Formula, Space group, Case, Method, Remark, Defect formation energy [eV]
ordered Cd₀.₅Hg₀.₅Se₀.₅Te₀.₅, "R3m, rhombohedral", "neutral Hg on the Cd site, 28-atom cell, chemical potentials of the pure elements", mBEEF, doubtful: it includes the strain energy of another functional's geometry, 0.67